Computed values

[B3LYP-D4/C-PCM] first transition state for cleavage of the Si-N bond in the silicon nitride cluster model Si(NHSiH₃)₃-NH₂ by aqueous NH₂O⁻, 3 further explicit waters, etchant at 1 mol/L, associative path; at this point: Si-O forms: distance between the central Si and the leaving N = 1.735 Å, absolute value of the imaginary frequency = 107 cm^-1, incipient Si–O bond length = 2.535 Å, angle between the forming bond and the leaving-group bond = 80 deg
[rev-vdW-DF2] Cr(CO)₆(ads) on TiN(111) with NH termination, one NH on every next nitrogen lattice site, adsorbed without dissociation, 1.08/nm² (remark: not checked against measurements; an idealized termination): electronic adsorption energy ΔE_ads, exothermic negative = -0.33 eV
[ωB97M-V//ωB97X-D3(BJ)] gaseous GaMe2(OSiH3), name: dimethyl(siloxo)gallium: ΔE_relax (cation, neutral geometry → cation geometry) = -0.74 eV
[transition-state theory on ωB97M(2)//PBE0-D3(BJ)] gas-phase reaction Ca(OEt)2 → Ca(OH)(OEt) + C2H4 (remark: not checked against measurements): log10 of the high-pressure-limit unimolecular rate constant k∞ in s⁻¹ at 200 °C = -16.1, log10 of the high-pressure-limit unimolecular rate constant k∞ in s⁻¹ at 300 °C = -11.0, log10 of the high-pressure-limit unimolecular rate constant k∞ in s⁻¹ at 400 °C = -7.3
[LAK on r²SCAN geometries] In-Ga-Zn oxide (amorphous, 2:1:3 metal atomic ratio), In atom (bonded to 5 O; 3.34 Å from the defect) at interstitial H (charge -1; as H on metal; nearest metals Ga at 1.6 Å, Ga at 2.0 Å, Zn at 2.6 Å, Zn at 3.1 Å and In at 3.3 Å) (remark: such values missed their lab check, which had only other elements; a learned potential made the glass; usually not the lowest form at this charge): ¹¹⁵In NQCC (C_Q) = 231 MHz
[rev-vdW-DF2//r²SCAN+rVV10] amorphous SiO₂ (4.1 F nm⁻²), ligand transfer F* + Al(CH3)3 → CH3* + AlF(CH3)2, which hands CH3 to a top Si atom (originally bonded to 3 O and 1 F), cell area 1.45 nm² (remark: not checked against measurements; one patch of a glass that a learned potential made): adsorption energy before reaction (negative if bound) = -0.53 eV, ΔE_rxn (separated reactants → separated products) = -0.77 eV, reaction energy from the separated reactants to the adsorbed products, before desorption = -1.31 eV, desorption energy (E_des) of the gas-phase product = 0.55 eV
[r²SCAN] polar orthorhombic (Pca2_1) HfO₂, Sc on 6.25% of cation sites, compensating O vacancies on 1.56% of O sites, uncompensated O vacancies on 1.56% of O sites, 0 GPa, one Hf₃₀Sc₂O₆₂ quasirandom supercell, spatially uniform +P to −P switching, tetragonal pathway (remark: not checked against measurements): ΔE between final and initial polarization states, E_final − E_initial, with dopants kept on their original sites = 14.7 meV per formula unit, half the switched polarization along c = 48.7 μC cm⁻²
[r²SCAN+rVV10] porous OSG (SiCOH) with CH3/Si = 2/3 (Si₂₇C₁₈O₄₅H₅₄ cell), reaction Si-O + HF → Si-F + H-O of one molecule with one Si-O bond, at one 1.63 Å bond picked for a low product, with the attacked Si bonded to 3 O and 1 C, and the leaving O to 2 Si at an angle of 138° to the bond, with the molecule beside it, before it reacts (remark: the glass is a bond-switching model): interatomic distance from the attacked Si center to the leaving-group O = 1.66 Å, distance from the molecule-derived F to the attacked Si site = 3.44 Å, d(F_molecule–H_transferred) = 0.95 Å, interatomic distance between the departing O and the migrating H = 1.68 Å
[HSE06 on r²SCAN geometries] amorphous In-Ga-Zn oxide (In:Ga:Zn = 4:2:3), O atom (neighbours Ga at 1.86 Å (which has 4 O), Zn at 1.92 Å (4 O), Zn at 2.05 Å (5 O); 2.64 Å from the defect) at an O vacancy holding one H (charge -1; as H on metal; the missing O was bonded to 1 In, 1 Ga and 1 Zn; nearest metals Zn at 1.8 Å, In at 1.8 Å, In at 2.8 Å, In at 2.9 Å and Ga at 3.1 Å) (remark: such values missed their lab check; a learned potential made the glass; metals trap two of the electrons, and in HSE06 such forms are almost never as stable as charge +1; the sign means little, as η is near 1): NQCC C_Q for ¹⁷O = 5.50 MHz, EFG asymmetry parameter η = 0.91
[GGA-PBEsol] wurtzite Ga₀.₇₅Sc₀.₂₅N with oxygen substituted on 12.5% of anion sites and a compensating cation-vacancy concentration of 4.17% of cation sites, 0 GPa, Ga₃₄Sc₁₂N₄₂O₆ quasirandom supercell, single configuration (remark: not checked against measurements): a = 3.283 Å, unit-cell edge c = 5.171 Å
[r²SCAN on r²SCAN+rVV10 geometries] hydroxylated (-111) surface of monoclinic HfO₂ with 2.3 terminal and 2.3 bridging OH groups per nm², surface Hf atom (bonded to 6 O and H; 1.6 Å below the adsorbate-free surface's top heavy atom) beside the adsorbed product of the step O-Hf(NMe2)3* → O-HfH(NMe2)2* + MeN=CH2 (earlier: Hf(NMe2)4 binds at O-H and loses NMe2 as HNMe2), areal coverage of 0.76 per square nanometer (remark: the product may have lower forms): ground-state partial charge on Hf from Bader analysis = 2.61 e, atoms-in-molecules (AIM) charge on Hf with the core vacancy present and its charge counted = 2.73 e
[rev-vdW-DF2 on r²SCAN+rVV10 geometries] hydrogenated amorphous silicon carbon nitride (SiCN:H) with 21 at.% H (model composition Si₄₆N₃₂C₂₆H₂₈), one NO molecule, bottleneck site of one cell, centred 1.43 Å from the nearest atom of the original gas-free glass, encircled by 9 Si, 4 C and 5 N ring atoms, nearest contact nitrogen to hydrogen at 1.84 Å (remark: not checked against measurements; the glass is a bond-switching model; the search can miss sites where the gas takes an electron or reacts; for the intact gas, which may also react with the glass): activation energy of permeability (peak of the lowest-barrier path across the glass, gas-phase reference) = 1.98 eV, migration barrier from the lowest-energy site to the highest saddle point on the most favorable path through the glass = 2.06 eV